Calculated properties

PET-OMat-S (machine-learned potential) gives monoclinic InAl₂NAs₂ (Cm, monoclinic) a Hill shear modulus of 39.18 GPa, an E_VRH of 100.8 GPa, a Poisson's ratio (Hill) of 0.287, a Vickers hardness HV from an empirical formula of 5.916 GPa, a polycrystalline longitudinal elastic wave velocity vl of 5.317 km s⁻¹ and a polycrystalline transverse sound velocity of 2.906 km s⁻¹.

PET-OMat-S (machine-learned potential) predicts that orthorhombic Mg₂CdSe₂Te (Cmc2₁, orthorhombic) has a Hill shear modulus of 14.60 GPa, an E_VRH of 39.15 GPa, a Poisson's ratio (Hill) of 0.341, a polycrystalline longitudinal elastic wave velocity vl of 3.829 km s⁻¹, a polycrystalline transverse sound velocity of 1.883 km s⁻¹ and a Debye temperature derived from elastic moduli of 202.6 K.

PET-OMat-S (machine-learned potential) predicts that orthorhombic V₂PtSi₂ (Immm, orthorhombic) has a Hill shear modulus of 73.73 GPa, an E_VRH of 194.7 GPa, a Poisson's ratio (Hill) of 0.320, a polycrystalline longitudinal elastic wave velocity vl of 5.759 km s⁻¹, a polycrystalline transverse sound velocity of 2.963 km s⁻¹ and a Debye temperature derived from elastic moduli of 410.2 K.

PET-OMAD-S (machine-learned potential) gives orthorhombic Cs₂CaS₂ (Ibam, orthorhombic) a Hill shear modulus of 5.70 GPa, an E_VRH of 15.57 GPa, a Poisson's ratio (Hill) of 0.367, a polycrystalline longitudinal elastic wave velocity vl of 2.838 km s⁻¹, a polycrystalline transverse sound velocity of 1.300 km s⁻¹ and a Debye temperature derived from elastic moduli of 131.5 K.